With PET-MAD-S 1.6 (machine-learned potential), we obtain for IrSbTe [P21/c] a shear modulus (Hill average) of 67.60 GPa, a Young's modulus (Hill average) of 169.3 GPa, a Poisson's ratio (Hill average) of 0.252, a longitudinal speed of sound in a polycrystal of 4.419 km/s, a transverse speed of sound in a polycrystal of 2.544 km/s and an elastic Debye temperature of 294.1 K.
Calculations on CdHg2Zn2S5 [R3m] with SevenNet-l3i5 (machine-learned potential) yield a shear modulus (Hill average) of 16.96 GPa, a Young's modulus (Hill average) of 46.20 GPa, an elastic constant C11 of 79.29 GPa, an elastic constant C12 of 42.64 GPa, an elastic constant C13 of 40.00 GPa and an elastic constant C33 of 101.7 GPa.
With rVV10, we obtain for C6H18B3Cl6N3Si3 [R3c] a shear modulus (Hill average) of 5.52 GPa, a Young's modulus (Hill average) of 14.38 GPa, an elastic constant C11 of 23.21 GPa, an elastic constant C12 of 9.96 GPa and an elastic constant C13 of 7.05 GPa.
Calculations on V6GaFe [Pm-3] with MACE-MPA-0 (machine-learned potential) yield a shear modulus (Hill average) of 65.98 GPa, a Young's modulus (Hill average) of 169.4 GPa, an elastic constant C11 of 240.4 GPa, an elastic constant C12 of 75.33 GPa, an elastic constant C44 of 56.77 GPa and a Poisson's ratio (Hill average) of 0.283.
With SevenNet-l3i5 (machine-learned potential), we obtain for WPt4 [I4/m] a shear modulus (Hill average) of 82.99 GPa, a Young's modulus (Hill average) of 227.1 GPa, an elastic constant C11 of 378.6 GPa, an elastic constant C12 of 230.2 GPa, an elastic constant C13 of 249.0 GPa and an elastic constant C33 of 367.7 GPa.
Calculations on AuGaS2 [P4_2/m] with PBEsol yield a shear modulus (Hill average) of 5.43 GPa, a Young's modulus (Hill average) of 13.32 GPa, an elastic constant C11 of 12.28 GPa, an elastic constant C12 of -2.87 GPa and an elastic constant C13 of 6.22 GPa.
With MACE-MPA-0 (machine-learned potential), we obtain for Ti4CuAl5 [P4/mmm] a shear modulus (Hill average) of 66.75 GPa, a Young's modulus (Hill average) of 170.5 GPa, an elastic constant C11 of 221.3 GPa, an elastic constant C12 of 52.56 GPa, an elastic constant C13 of 106.9 GPa and an elastic constant C33 of 171.5 GPa.
Calculations on Y4Ga3Sn [Pmm2] with PET-OMat-S (machine-learned potential) yield a shear modulus (Hill average) of 38.16 GPa, a Young's modulus (Hill average) of 95.79 GPa, a Poisson's ratio (Hill average) of 0.255, a longitudinal speed of sound in a polycrystal of 4.528 km/s, a transverse speed of sound in a polycrystal of 2.596 km/s and an elastic Debye temperature of 293.4 K.
With PET-OMat-S (machine-learned potential), we obtain for MnCoPt2Ni2 [P2] a shear modulus (Hill average) of 82.91 GPa, a Young's modulus (Hill average) of 217.3 GPa, a highest zone-centre vibration of the computed cell of 283.5 cm⁻¹, a Poisson's ratio (Hill average) of 0.310, a longitudinal speed of sound in a polycrystal of 4.764 km/s and a transverse speed of sound in a polycrystal of 2.499 km/s.
With r2SCAN, we obtain for CsInCdCl6 [P312] a shear modulus (Hill average) of 6.26 GPa, a Young's modulus (Hill average) of 16.75 GPa, an elastic constant C11 of 32.07 GPa, an elastic constant C12 of 16.52 GPa and an elastic constant C13 of 11.95 GPa.
Calculations on La2Zn5Al3 [P-4m2] with PBEsol yield a shear modulus (Hill average) of 41.39 GPa, a Young's modulus (Hill average) of 105.5 GPa, an elastic constant C11 of 132.7 GPa, an elastic constant C12 of 38.13 GPa, an elastic constant C13 of 63.17 GPa and an elastic constant C33 of 109.1 GPa.
With HSE12s, we obtain for MgSc2Rh [P4/mmm] a shear modulus (Hill average) of 32.84 GPa, a Young's modulus (Hill average) of 86.02 GPa, an elastic constant C11 of 127.5 GPa, an elastic constant C12 of 71.53 GPa, an elastic constant C13 of 63.22 GPa and an elastic constant C33 of 72.03 GPa.